First-principles data

NbCrCN [P3m1] by MACE-MPA-0 (machine-learned potential) → volume per atom 9.7 Å^3/atom
Zr2NbN3 [I4/mmm], ε_[001] = +1%, uniaxial by SevenNet-0 (machine-learned potential) → strain energy per atom 1.410 meV per atom, uniaxial stress σ (positive in tension) 3.748 GPa
HfSnO4 [Pmma] by PBEsol → volume per atom 20.3 Å^3/atom
SnSi4C5 [I-4m2], +5.4% shear strain between [100] and [001] by HSE06 → theoretical band gap 1.80 eV